According to r2SCAN, O_i defect in amorphous In-Ga oxide, cation ratio In:Ga = 1:1 (where the defect of charge 0 is a peroxide species, first O coordinated to Ga at 1.90 Å and In at 2.18 and 2.53 Å, second to In at 2.13 and 2.43 Å) (remark: a learned potential made the glass; not checked against measurements, and a related check on crystals missed; a single hole may be bound too weakly; one site in one model; a lower form of another sort isn't counted) has a charge-state transition level (0/-1) under the CBM of 0.88 eV, a charge-state transition level (-1/-2) under the CBM of 1.23 eV, a charge-state transition level (0/-1) referenced to the VBM of 0.59 eV and a charge-state transition level (-1/-2) referenced to the VBM of 0.25 eV. According to HSE06, N on O's site in amorphous Ga-Zn oxide (Ga:Zn = 1:5) (at an O site originally bonded to Zn at 1.85 Å, Zn at 1.94 Å, Zn at 2.02 Å, Zn at 2.44 Å) (remark: a learned potential made the glass; not checked against measurements, and a related check on crystals missed; a single hole may be bound too weakly; one site in one model; includes a lasting rearrangement of the glass) has a charge-state transition level (+1/0) under the CBM of 0.69 eV and a charge-state transition level (+1/0) referenced to the VBM of 1.86 eV.